With SevenNet-0 (machine-learned potential), we obtain for RhCo2Pt (I-4m2) an elastic stiffness constant C44 of 86.81 GPa, a Poisson's ratio ν_H in the Hill approximation of 0.389, a polycrystalline longitudinal sound velocity of 4.818 km/s, an isotropic aggregate V_S of 2.058 km/s and a Debye temperature derived from elastic moduli of 294.0 K.

Calculations on MgZr2In (I4/mmm) with PET-OMat-S (machine-learned potential) yield an elastic stiffness constant C44 of 70.29 GPa, a Poisson's ratio ν_H in the Hill approximation of 0.316, a polycrystalline longitudinal sound velocity of 4.398 km/s, an isotropic aggregate V_S of 2.279 km/s and a Debye temperature derived from elastic moduli of 271.5 K.

With MACE-MPA-0 (machine-learned potential), we obtain for Ta4Mn (I4/m) an elastic stiffness constant C44 of 70.16 GPa, a Poisson's ratio ν_H in the Hill approximation of 0.368, a polycrystalline longitudinal sound velocity of 4.596 km/s, an isotropic aggregate V_S of 2.102 km/s and a Debye temperature derived from elastic moduli of 276.2 K.

Calculations on VWGeSi3 (P4mm) with MACE-MPA-0 (machine-learned potential) yield an elastic stiffness constant C44 of 137.1 GPa, a Poisson's ratio ν_H in the Hill approximation of 0.227, a polycrystalline longitudinal sound velocity of 7.046 km/s, an isotropic aggregate V_S of 4.190 km/s and a Debye temperature derived from elastic moduli of 579.2 K.

With SevenNet-l3i5+D3(BJ) (machine-learned potential), we obtain for K5AuI4 (I4/mmm) an elastic stiffness constant C44 of 1.13 GPa, a Poisson's ratio ν_H in the Hill approximation of 0.365, a polycrystalline longitudinal sound velocity of 2.260 km/s, an isotropic aggregate V_S of 1.042 km/s and a Debye temperature derived from elastic moduli of 100.7 K.

With MACE-MPA-0 (machine-learned potential), we obtain for Ti2CrIr (P4/mmm) an elastic stiffness constant C44 of 60.99 GPa, a Poisson's ratio ν_H in the Hill approximation of 0.339, a polycrystalline longitudinal sound velocity of 5.566 km/s, an isotropic aggregate V_S of 2.747 km/s and a Debye temperature derived from elastic moduli of 378.4 K.

With DFT (PBEsol), we obtain for Y5Sc3As8 (R-3m) an elastic stiffness constant C44 of 70.27 GPa, a Poisson's ratio ν_H in the Hill approximation of 0.242, a polycrystalline longitudinal sound velocity of 5.353 km/s, an isotropic aggregate V_S of 3.121 km/s and a Debye temperature derived from elastic moduli of 366.2 K.

Calculations on In5P4Sb (I-4) with MACE-MPA-0 (machine-learned potential) yield an elastic stiffness constant C44 of 34.72 GPa, a highest zone-center phonon frequency of the computed cell of 315.3 1/cm, a Poisson's ratio ν_H in the Hill approximation of 0.319, an empirically estimated Vickers hardness of 3.824 GPa, a polycrystalline longitudinal sound velocity of 4.441 km/s and an isotropic aggregate V_S of 2.289 km/s.